Calculated properties

compound	space group	functional	direct absorption edge (α = 1 μm⁻¹) [eV]	computed onset energy in excess of the band gap Eg [eV]	direct absorption edge (α = 10 μm⁻¹) [eV]	linear absorption coefficient (direct transitions, 589 nm) [per μm]	theoretical maximum power conversion efficiency of a 0.5 μm thick solar cell from direct absorption [%]
AgMgRhCl6	P-31c	r2SCAN shifted to the HSE06 gap	3.13	0.12	3.18	0.00	3.2
C18H10F12I2N2	P-1	r2SCAN+rVV10 shifted to the HSE06 gap	3.52	0.00	3.52	0.00	1.1
Fr3PaF8	I4/mmm	r2SCAN shifted to the HSE06 gap	6.74	0.02	6.93	0.00	0.0
(PCl4)(ICl2)	P-421m	r2SCAN+rVV10 shifted to the HSE06 gap	3.36	0.09	3.45	0.00	1.7
PbSiH2F8	C2/m	r2SCAN shifted to the HSE06 gap+SOC	6.03	0.14	6.19	0.00	0.0
LiMgRhF6	P42nm	r2SCAN shifted to the HSE06 gap	4.71	0.18	7.73	0.00	0.0
SnH2F2	P21	r2SCAN+rVV10 shifted to the HSE06 gap	5.14	0.43	5.27	0.00	0.0
C8H32N4O16P4	P-1	r2SCAN+rVV10 shifted to the HSE06 gap	7.92	0.45	8.81	0.00	0.0
CsRb2F3	Immm	r2SCAN shifted to the HSE06 gap	7.67	0.36	8.55	0.00	0.0
Ac(SeO4)Cl	C2/m	r2SCAN shifted to the HSE06 gap	5.40	0.46	6.28	0.00	0.0
Na4Be(NH2)6	Fdd2	r2SCAN shifted to the HSE06 gap	3.77	0.10	5.41	0.00	0.4
ZrO2	P42/nmc	r2SCAN shifted to the HSE06 gap	5.80	0.09	6.02	0.00	0.0
CoSn(BO3)2	R-3	r2SCAN+U shifted to the HSE06 gap	4.96	0.49	5.85	0.00	0.0
Cs3Rb4NaBr8	R-3m	r2SCAN+rVV10 shifted to the HSE06 gap	5.31	0.02	6.18	0.00	0.0
Tl3Cd2SnF9	P-3m1	r2SCAN shifted to the HSE06 gap	3.19	0.01	3.52	0.00	2.8
BaSnO3	R-3m	r2SCAN shifted to the HSE06 gap	4.72	0.73	5.51	0.00	0.0